Calculations on PaTlSiO5 (C2/c) with r²SCAN yield a distance to the next valence band of 0.59 eV. With r²SCAN, we obtain for SrGeO3 (R-3) a distance to the next valence band of 0.02 eV. With r²SCAN+rVV10, we obtain for C16H14N2OS (P21) a distance to the next valence band of 0.00 eV. Calculations on CdPbLi2F8 (Cmmm) with r²SCAN yield a distance to the next valence band of 0.37 eV. With r²SCAN, we obtain for CaSiO3 (C2/c) a distance to the next valence band of 0.12 eV. With r²SCAN+rVV10, we obtain for AuTl5Cl4 (I4/m) a distance to the next valence band of 1.46 eV. Calculations on rippite (NbKSi2O7) with r²SCAN yield a distance to the next valence band of 0.00 eV. With r²SCAN, we obtain for Ga8O18B4 (Cm) a distance to the next valence band of 0.48 eV. With r²SCAN, we obtain for TlTaP2O8 (P-3m1) a distance to the next valence band of 0.10 eV. Calculations on ZrO2 (Pnma) with r²SCAN yield a distance to the next valence band of 0.25 eV. Calculations on KIF2 (R-3m) with r²SCAN yield a distance to the next valence band of 0.00 eV. Calculations on Ba2HTeF (I-4m2) with r²SCAN+rVV10 yield a distance to the next valence band of 0.00 eV. Calculations on KFr4Br5 (I4/m) with r²SCAN+rVV10 yield a distance to the next valence band of 0.00 eV. Calculations on SnCdTl2Te4 (I-42m) with r²SCAN+rVV10 yield a distance to the next valence band of 0.54 eV. Calculations on NOClF4 (I4cm) with r²SCAN+rVV10 yield a distance to the next valence band of 0.00 eV. Calculations on C8H15AlN4O8P2 (P-1) with r²SCAN+rVV10 yield a distance to the next valence band of 0.10 eV.